Ga2BP3 (space group P3m1) / SCAN / electron effective mass: 0.38 mₑ
SrPbTi2O6 (space group P4mm, no. 99) / PBE (remark: doubtful) / electron effective mass: 0.73 mₑ
Li4ScNbN4 (space group P2/m, no. 10), -3% uniaxial strain parallel to [100] / PBE / electron effective mass: 0.62 mₑ
Ge6SSe3Te2 (space group Cm) / RPBE / electron effective mass: 0.27 mₑ
In2O3 (space group P3_121, no. 152) / PBEsol (remark: doubtful: the gap is so narrow that the bands may be inverted) / electron effective mass: 0.13 mₑ [experimental value: In2O3 (Ia-3): electron mass 0.3 m_e (crystalline)]
MgGeSi2O6 (space group R3, no. 146) / LDA+U / electron effective mass: 1.07 mₑ
Al5BAs6 (space group P3m1, no. 156) / r²SCAN / electron effective mass: 0.12 mₑ
In5AlSb6 (space group P-4m2, no. 115), at 6 gigapascals / PBEsol / electron effective mass: 0.04 mₑ
ordered Cd0.5Zn0.5Te (space group P3m1, no. 156), under uniaxial strain of +1.6% in the [1-100] direction, other dimensions fixed / GLLB-SC / electron effective mass: 0.10 mₑ
ordered Mg0.5Zn0.5O (space group Pmn2_1, no. 31), +3% uniaxial strain parallel to [010] / PBE+D3(BJ) / electron effective mass: 0.28 mₑ
Mg2CdZn5O8 (space group Cm), -1% biaxial strain in the (001) plane / r²SCAN / electron effective mass: 0.24 mₑ
WMoS4, sheet, +1.5% uniaxial strain along a shortest lattice vector / GFN1-xTB (tight binding) / electron effective mass: 0.48 mₑ
ordered Ba0.5Ca0.5TiO3 (space group P4/mmm, no. 123), in the BaCaHf2O6 lattice / r²SCAN (remark: doubtful) / electron effective mass: 0.71 mₑ
Li2SnTeO6 (space group R3, no. 146) / LDA / electron effective mass: 0.48 mₑ
InGaSc2N4 (space group Pm) / LDA / electron effective mass: 0.21 mₑ
GeSi5C6 (space group P3m1, no. 156) / r2SCAN+SOC / electron effective mass: 0.45 mₑ
tetragonal WO3 (space group P4/nmm, no. 129), +0.75% uniaxial strain parallel to [001] / PBEsol (remark: doubtful) / electron effective mass: 0.24 mₑ [experimental value: unstrained WO3 (P21/c): electron mass 0.9 m_e (298 K, approximate value)]
Pb3STe2 (space group I4/mmm, no. 139), +0.8% biaxial strain parallel to (001) / LDA / electron effective mass: 0.15 mₑ
Ba2LaPO6 (space group Fm-3m, no. 225) / WC / electron effective mass: 0.54 mₑ
ordered PbHgSe0.5S0.5Te (space group Pmm2, no. 25) / mBJ / electron effective mass: 0.29 mₑ
ordered Ga0.5Al0.5P0.75As0.25 (space group Amm2, no. 38), +5.4% [001]/[010] shear strain / PBEsol (remark: doubtful: the result may have an error that comes from the set-up or the analysis) / electron effective mass: 0.31 mₑ
SnZnO2 (space group P4mm, no. 99) / LDA (remark: doubtful) / electron effective mass: 0.34 mₑ
ordered Sn0.5Ge0.5HfO3, sheet, in-plane εxx = εyy = +1% / PBEsol / electron effective mass: 1.12 mₑ
Rb2LiRhF6 (space group P-3m1) / PBEsol (remark: doubtful) / electron effective mass: 5.33 mₑ